Relaxed structures from a DFT study of interstitial Al at the Si core of the 90° Shockley partial in SiC (F-43m)

They can include metastable forms and reference structures, such as a clean host or a free molecule. Learned potentials proposed many of the starting structures, and made any amorphous part.

The defect in the dipole's cell (AlC288Si288, charge +2, net moment 1 μB), relaxed in r2SCAN:
577
Lattice="15.0888 -15.1411 0.0158 16.9147 15.1411 -0.0209 0 0 12.3218" pbc="T T T"
Si 17.447 -12.282 0.011
C 12.052 -10.418 0.012
Si 13.834 -9.784 0.011
C 8.441 -7.886 0.02
C 13.823 -7.887 0.009
Si 10.24 -7.257 0.008
Si 15.608 -7.258 0.007
C 15.646 -5.366 0.007
C 20.926 -5.378 0.006
Si 22.7 -4.784 0.022
Si 6.581 -4.728 0.022
Si 12.104 -4.747 0.013
Si 17.437 -4.735 0.004
C 22.754 -2.9 0.024
C 27.844 -2.918 0.008
C 6.481 -2.823 0.021
C 12.232 -2.848 0.025
C 17.543 -2.845 0.002
Si 2.862 -2.199 0.014
Si 14.074 -2.201 0.013
C 2.611 -0.31 0.033
C 14.297 -0.313 0.003
Si 0.8 0.321 0.005
Si 6.021 0.381 0.003
C 16.281 2.213 -0.002
C 27.266 2.156 0.006
Si 18.087 2.844 -0.005
Si 29.04 2.825 -0.006
Si 12.838 2.912 0.001
C 18.153 4.733 0.001
C 23.548 4.68 0.03
C 12.868 4.768 0.004
Si 25.35 5.322 0.006
Si 14.634 5.382 0.003
Si 19.95 5.351 0.006
C 9.338 7.245 -0.004
C 19.963 7.25 0.003
C 14.635 7.256 0.006
Si 11.103 7.856 0.019
Si 16.399 7.888 0
Si 21.749 7.876 0.01
C 11.08 9.715 0.047
C 16.36 9.774 -0.004
C 21.72 9.781 -0.001
Si 12.826 10.355 0.006
Si 18.122 10.406 -0.006
C 18.026 12.296 -0.014
Si 14.467 12.906 -0.017
Si 8.248 -2.252 0.057
Si 23.545 2.752 0.066
Si 24.524 -2.324 0.17
Si 10.989 0.535 0.225
C 25.057 -0.501 0.606
Si 8.806 0.527 1.198
C 26.589 -0.495 1.317
C 13.049 -12.937 1.547
C 14.736 -10.408 1.549
C 20.028 -10.365 1.529
Si 16.501 -9.772 1.548
C 16.49 -7.886 1.546
C 21.773 -7.877 1.538
Si 18.26 -7.249 1.544
C 18.292 -5.369 1.544
Si 20.068 -4.751 1.546
Si 9.358 -4.705 1.534
Si 14.778 -4.736 1.549
C 20.152 -2.869 1.54
C 9.392 -2.781 1.488
Si 11.328 -2.153 1.524
Si 16.71 -2.204 1.543
C 22.174 -0.382 1.489
C 16.94 -0.318 1.527
Si 18.769 0.312 1.498
Si 30.168 0.31 1.511
C 3.256 2.229 1.532
C 13.65 2.221 1.54
C 18.962 2.199 1.528
C 8.436 2.328 1.46
Si 20.797 2.802 1.534
Si 4.971 2.911 1.519
Si 15.434 2.855 1.541
Si 10.197 2.955 1.531
C 15.495 4.737 1.542
C 20.845 4.707 1.544
C 26.242 4.663 1.541
C 10.217 4.796 1.536
Si 6.69 5.413 1.511
Si 11.99 5.386 1.545
Si 17.277 5.369 1.541
C 17.288 7.258 1.541
Si 13.747 7.874 1.547
Si 19.068 7.887 1.542
C 13.711 9.748 1.549
C 19.036 9.785 1.538
Si 15.459 10.394 1.537
Si 20.811 10.423 1.541
C 15.367 12.279 1.524
Si 17.102 12.928 1.525
C 16.884 14.819 1.518
Si 14.808 -12.297 1.551
Si 11.129 -9.812 1.554
C 11.129 -7.891 1.551
Si 12.931 -7.266 1.553
Si 23.544 -7.289 1.55
Si 7.538 -7.249 1.563
C 12.969 -5.362 1.556
C 23.541 -5.445 1.558
C 7.54 -5.313 1.553
Si 25.291 -4.837 1.625
C 3.813 -2.816 1.561
C 14.89 -2.84 1.555
Si 21.927 -2.272 1.554
Si 26.964 -2.33 1.555
Si 5.582 -2.151 1.589
C 5.352 -0.26 1.603
C 11.785 -0.308 1.623
Si 3.47 0.347 1.561
Si 13.529 0.334 1.573
Si 26.267 2.722 1.553
Si 22.652 5.321 1.569
C 11.987 7.243 1.556
C 22.662 7.245 1.551
C 25.263 -2.996 1.715
C 24.384 2.105 1.657
Si 23.922 0.23 1.87
C 9.093 -0.293 2.89
Si 8.582 -2.124 3.048
C 29.275 -0.338 3.01
Si 21.345 0.268 3.019
Si 27.398 0.262 2.963
Si 7.568 2.958 3.019
C 7.577 4.805 3.042
C 15.711 -12.928 3.088
Si 17.456 -12.285 3.092
C 12.048 -10.425 3.09
C 17.392 -10.403 3.086
Si 13.831 -9.788 3.089
Si 19.144 -9.757 3.08
C 8.44 -7.89 3.1
C 13.823 -7.892 3.089
C 19.13 -7.888 3.082
Si 15.607 -7.26 3.086
Si 20.893 -7.27 3.08
Si 10.236 -7.247 3.091
C 15.647 -5.369 3.086
C 20.903 -5.415 3.085
C 10.258 -5.318 3.084
Si 22.67 -4.844 3.092
Si 6.642 -4.652 3.1
Si 12.08 -4.714 3.091
Si 17.435 -4.736 3.083
C 22.677 -3.019 3.089
C 27.846 -2.905 3.102
C 12.156 -2.81 3.092
C 17.54 -2.849 3.081
C 6.636 -2.677 3.098
Si 2.854 -2.201 3.093
Si 14.029 -2.194 3.092
Si 19.332 -2.223 3.078
C 2.624 -0.309 3.084
C 14.307 -0.312 3.117
C 19.549 -0.335 3.056
Si 0.815 0.322 3.069
Si 16.117 0.324 3.088
Si 10.866 0.354 3.101
C 11.012 2.239 3.059
C 16.286 2.211 3.078
C 21.659 2.155 3.097
C 27.241 2.161 3.065
C 5.819 2.349 3.066
Si 18.091 2.841 3.074
Si 29.028 2.815 3.061
Si 12.793 2.86 3.077
C 12.845 4.735 3.083
C 18.158 4.734 3.079
C 23.545 4.678 3.13
Si 25.35 5.319 3.089
Si 9.34 5.405 3.074
Si 14.62 5.365 3.082
Si 19.956 5.355 3.083
C 14.627 7.244 3.085
C 9.336 7.253 3.082
C 19.974 7.261 3.081
Si 11.106 7.849 3.102
Si 16.394 7.881 3.081
Si 21.766 7.897 3.088
C 11.089 9.699 3.129
C 16.356 9.768 3.077
C 21.757 9.824 3.078
Si 12.825 10.358 3.095
Si 18.118 10.403 3.076
C 18.019 12.293 3.066
Si 14.461 12.915 3.056
Si 6.011 0.503 3.216
Si 23.533 2.753 3.187
Si 24.358 -2.348 3.267
C 23.846 -0.514 3.732
Si 8.104 0.512 4.254
C 22.307 -0.502 4.405
C 26.733 -0.382 4.548
C 8.437 2.319 4.548
C 13.034 -12.941 4.622
Si 14.801 -12.303 4.626
C 14.732 -10.413 4.628
C 20.026 -10.363 4.628
Si 11.147 -9.789 4.632
Si 16.498 -9.775 4.625
C 11.14 -7.879 4.629
C 16.487 -7.889 4.625
C 21.776 -7.879 4.621
Si 12.935 -7.256 4.626
Si 18.257 -7.253 4.621
Si 23.545 -7.28 4.637
Si 7.54 -7.242 4.64
C 12.972 -5.356 4.623
C 18.288 -5.376 4.622
C 23.543 -5.428 4.644
C 7.546 -5.305 4.637
Si 20.062 -4.764 4.622
Si 9.36 -4.675 4.63
Si 14.778 -4.735 4.624
C 20.139 -2.892 4.62
C 3.801 -2.835 4.625
C 14.886 -2.844 4.622
C 9.398 -2.739 4.633
Si 21.91 -2.328 4.611
Si 26.958 -2.274 4.632
Si 16.706 -2.205 4.62
Si 5.562 -2.15 4.631
C 16.946 -0.32 4.621
Si 3.41 0.336 4.643
Si 13.445 0.343 4.646
Si 18.75 0.315 4.603
Si 30.146 0.307 4.569
C 3.249 2.228 4.62
C 13.634 2.22 4.62
C 18.95 2.204 4.617
Si 15.427 2.849 4.617
Si 20.778 2.818 4.621
Si 26.337 2.802 4.638
Si 4.969 2.914 4.616
Si 10.192 2.908 4.597
C 15.491 4.734 4.621
C 20.839 4.719 4.628
C 26.278 4.708 4.624
C 10.213 4.768 4.608
Si 6.693 5.406 4.593
Si 11.984 5.374 4.625
Si 17.275 5.365 4.619
C 11.985 7.235 4.638
C 17.287 7.254 4.62
C 22.662 7.256 4.632
Si 13.746 7.868 4.627
Si 19.067 7.883 4.621
C 13.713 9.74 4.628
C 19.033 9.778 4.615
Si 15.458 10.394 4.616
Si 20.807 10.416 4.616
C 15.365 12.284 4.603
Si 17.102 12.929 4.602
C 16.885 14.822 4.581
Si 25.3 -4.825 4.683
C 25.277 -2.975 4.74
Si 11.294 -2.16 4.65
C 5.16 -0.285 4.676
C 11.569 -0.273 4.698
C 24.557 2.14 4.742
Si 22.646 5.335 4.65
Si 24.988 0.257 4.955
C 7.824 -0.282 5.982
Si 21.519 0.259 6.048
Si 8.31 -2.14 6.092
C 19.64 -0.338 6.101
C 29.359 -0.341 6.125
Si 16.105 0.325 6.149
Si 27.565 0.261 6.082
C 21.692 2.157 6.138
C 5.868 2.258 6.142
Si 7.579 2.939 6.098
C 7.576 4.79 6.128
Si 9.341 5.394 6.145
C 18.024 12.295 6.146
Si 14.466 12.906 6.143
C 15.702 -12.929 6.168
Si 17.446 -12.282 6.166
C 12.053 -10.418 6.173
C 17.39 -10.397 6.166
Si 13.834 -9.784 6.17
Si 19.139 -9.736 6.157
C 8.442 -7.884 6.18
C 13.824 -7.888 6.167
C 19.134 -7.867 6.161
Si 15.608 -7.258 6.165
Si 10.239 -7.249 6.168
Si 20.903 -7.247 6.159
C 15.647 -5.367 6.164
C 20.926 -5.378 6.165
C 10.271 -5.329 6.158
Si 22.7 -4.784 6.182
Si 6.594 -4.702 6.173
Si 12.093 -4.725 6.161
Si 17.436 -4.735 6.162
C 22.754 -2.9 6.184
C 27.843 -2.918 6.169
C 6.52 -2.804 6.169
C 12.196 -2.828 6.16
C 17.545 -2.846 6.158
Si 2.862 -2.2 6.17
Si 14.043 -2.201 6.16
Si 19.344 -2.22 6.151
C 2.605 -0.312 6.184
C 14.299 -0.317 6.161
Si 0.797 0.32 6.161
Si 6.038 0.368 6.168
C 16.279 2.211 6.158
C 27.266 2.155 6.167
C 11.067 2.343 6.155
Si 18.085 2.844 6.155
Si 23.545 2.753 6.227
Si 29.04 2.825 6.155
Si 12.826 2.902 6.159
C 18.153 4.733 6.162
C 23.549 4.681 6.191
C 12.864 4.763 6.166
Si 25.35 5.325 6.167
Si 14.63 5.379 6.163
Si 19.95 5.353 6.166
C 9.337 7.243 6.157
C 14.634 7.253 6.167
C 19.965 7.252 6.164
Si 11.103 7.855 6.179
Si 16.398 7.886 6.161
Si 21.753 7.882 6.169
C 11.08 9.714 6.208
C 16.36 9.772 6.157
C 21.728 9.787 6.16
Si 12.825 10.355 6.166
Si 18.121 10.405 6.154
Si 24.524 -2.324 6.331
Si 10.92 0.502 6.292
C 25.057 -0.501 6.767
Si 8.822 0.522 7.325
C 26.59 -0.495 7.478
C 9.409 -2.726 7.616
C 22.174 -0.382 7.65
C 8.442 2.321 7.636
C 13.049 -12.938 7.707
Si 14.807 -12.298 7.71
C 14.736 -10.408 7.709
C 20.024 -10.358 7.686
Si 11.129 -9.811 7.714
Si 16.501 -9.772 7.706
C 11.13 -7.888 7.711
C 16.49 -7.885 7.705
C 21.772 -7.874 7.695
Si 12.933 -7.266 7.707
Si 23.544 -7.287 7.709
Si 7.542 -7.241 7.721
Si 18.26 -7.248 7.703
C 12.972 -5.363 7.703
C 18.293 -5.368 7.703
C 23.541 -5.443 7.719
C 7.548 -5.298 7.712
Si 20.068 -4.751 7.705
Si 9.364 -4.674 7.673
Si 14.781 -4.737 7.703
C 20.152 -2.868 7.699
C 3.815 -2.818 7.717
C 14.895 -2.842 7.699
Si 21.928 -2.271 7.714
Si 26.964 -2.33 7.716
Si 5.586 -2.152 7.717
Si 11.347 -2.16 7.677
Si 16.714 -2.205 7.695
C 11.77 -0.309 7.734
C 16.945 -0.318 7.683
Si 3.448 0.346 7.711
Si 13.525 0.332 7.713
Si 18.773 0.313 7.657
Si 30.167 0.309 7.672
C 3.249 2.23 7.689
C 13.648 2.219 7.701
C 18.964 2.2 7.688
Si 26.267 2.723 7.713
Si 20.799 2.804 7.694
Si 4.961 2.92 7.662
Si 15.434 2.853 7.699
Si 10.197 2.963 7.679
C 15.495 4.737 7.703
C 20.847 4.709 7.704
C 26.243 4.664 7.701
C 10.216 4.801 7.699
Si 22.654 5.324 7.729
Si 6.686 5.419 7.659
Si 11.99 5.387 7.703
Si 17.277 5.368 7.701
C 11.987 7.244 7.717
C 17.289 7.258 7.702
C 22.666 7.251 7.712
Si 13.747 7.875 7.708
Si 19.068 7.888 7.702
C 13.711 9.749 7.71
C 19.037 9.784 7.698
Si 15.459 10.394 7.698
Si 20.812 10.423 7.696
C 15.367 12.279 7.685
Si 17.102 12.928 7.684
C 16.883 14.819 7.678
Si 25.291 -4.836 7.786
C 5.311 -0.264 7.752
C 24.385 2.106 7.818
C 25.263 -2.995 7.876
Si 23.922 0.231 8.031
Si 8.523 -2.16 9.143
C 9.091 -0.271 9.147
Si 27.399 0.262 9.124
C 15.709 -12.928 9.249
C 17.391 -10.402 9.246
Si 13.832 -9.788 9.248
Si 19.141 -9.753 9.239
C 13.824 -7.891 9.247
C 19.129 -7.885 9.242
Si 15.609 -7.26 9.246
Si 20.892 -7.267 9.239
Si 10.237 -7.245 9.248
C 15.648 -5.368 9.245
C 20.903 -5.413 9.245
C 10.262 -5.299 9.238
Si 12.098 -4.738 9.24
Si 17.436 -4.736 9.243
C 22.677 -3.018 9.25
C 12.209 -2.831 9.225
C 17.541 -2.848 9.239
Si 2.854 -2.201 9.248
Si 14.075 -2.196 9.239
Si 19.334 -2.222 9.237
C 2.616 -0.307 9.245
C 19.551 -0.334 9.216
C 29.276 -0.338 9.172
Si 0.81 0.323 9.23
Si 16.129 0.326 9.242
Si 21.346 0.269 9.179
Si 10.936 0.407 9.188
C 16.29 2.212 9.237
C 27.242 2.161 9.226
C 11.019 2.257 9.219
C 5.8 2.371 9.219
Si 18.095 2.843 9.233
Si 29.029 2.815 9.222
Si 12.806 2.872 9.234
Si 7.552 3 9.154
C 12.847 4.74 9.244
C 18.16 4.735 9.239
C 7.57 4.829 9.197
Si 25.351 5.32 9.249
Si 9.34 5.413 9.232
Si 14.623 5.368 9.242
Si 19.958 5.356 9.244
C 14.628 7.245 9.246
C 9.336 7.258 9.243
C 19.975 7.263 9.242
Si 16.395 7.883 9.242
Si 21.767 7.896 9.247
C 16.357 9.769 9.238
C 21.757 9.825 9.239
Si 18.118 10.404 9.235
C 18.02 12.294 9.226
Si 14.461 12.915 9.217
Si 17.452 -12.283 9.25
C 12.049 -10.425 9.251
C 8.442 -7.885 9.26
Si 22.669 -4.843 9.252
Si 6.64 -4.659 9.254
C 27.846 -2.904 9.264
C 6.626 -2.676 9.251
C 14.315 -0.313 9.265
Si 5.905 0.519 9.331
C 21.66 2.157 9.257
Si 23.534 2.754 9.347
C 23.546 4.68 9.291
Si 11.107 7.852 9.262
C 11.089 9.7 9.29
Si 12.825 10.359 9.255
Si 24.358 -2.348 9.428
C 23.846 -0.514 9.893
Si 7.931 0.657 10.321
C 22.307 -0.502 10.566
C 26.733 -0.382 10.709
Si 30.147 0.307 10.731
C 8.414 2.37 10.702
C 16.886 14.822 10.745
C 13.035 -12.941 10.784
Si 14.802 -12.303 10.789
C 14.732 -10.412 10.79
C 20.024 -10.355 10.79
Si 11.148 -9.79 10.792
Si 16.499 -9.774 10.788
C 11.14 -7.877 10.787
C 16.487 -7.888 10.787
C 21.774 -7.872 10.782
Si 12.938 -7.262 10.788
Si 18.257 -7.253 10.783
Si 23.545 -7.277 10.799
Si 7.541 -7.247 10.802
C 12.976 -5.36 10.785
C 18.287 -5.375 10.785
C 23.543 -5.426 10.806
C 7.546 -5.3 10.8
Si 20.062 -4.764 10.784
Si 25.3 -4.824 10.845
Si 9.363 -4.703 10.791
Si 14.785 -4.737 10.786
C 20.138 -2.892 10.782
C 3.8 -2.835 10.785
C 14.898 -2.843 10.785
C 9.377 -2.731 10.783
Si 11.479 -2.256 10.801
Si 21.91 -2.328 10.772
Si 26.958 -2.273 10.793
Si 16.716 -2.204 10.782
Si 5.552 -2.149 10.788
C 5.151 -0.283 10.833
C 11.598 -0.273 10.824
C 16.947 -0.318 10.782
Si 3.393 0.338 10.808
Si 18.753 0.317 10.764
Si 13.499 0.362 10.795
C 3.245 2.23 10.781
C 13.642 2.229 10.78
C 18.952 2.205 10.778
Si 20.779 2.818 10.782
Si 26.338 2.802 10.799
Si 4.957 2.927 10.778
Si 10.192 2.917 10.757
Si 15.438 2.854 10.778
C 15.494 4.737 10.782
C 20.84 4.719 10.789
C 26.278 4.708 10.784
C 10.212 4.771 10.769
Si 22.647 5.334 10.811
Si 6.689 5.418 10.756
Si 11.985 5.377 10.787
Si 17.278 5.366 10.78
C 11.985 7.237 10.799
C 17.288 7.255 10.781
C 22.663 7.257 10.793
Si 13.747 7.869 10.788
Si 19.067 7.883 10.782
C 13.714 9.741 10.789
C 19.033 9.778 10.775
Si 15.459 10.395 10.777
Si 20.805 10.414 10.776
C 15.366 12.284 10.763
Si 17.103 12.93 10.763
C 25.277 -2.974 10.901
C 24.557 2.14 10.903
Al 9.624 -0.756 11.105
Si 24.988 0.257 11.116
C 7.849 -0.282 12.09
Si 21.519 0.259 12.209
Si 27.565 0.261 12.243
C 15.704 -12.928 12.331
C 17.391 -10.397 12.329
Si 19.14 -9.737 12.325
C 19.135 -7.867 12.325
Si 20.903 -7.248 12.324
C 10.272 -5.33 12.321
Si 19.344 -2.22 12.314
C 19.638 -0.338 12.264
C 29.359 -0.341 12.287
Si 16.111 0.328 12.313
C 21.691 2.157 12.299
C 5.864 2.264 12.298
C 11.076 2.354 12.311
Si 7.567 2.964 12.269
C 7.572 4.805 12.29
Si 9.341 5.397 12.31
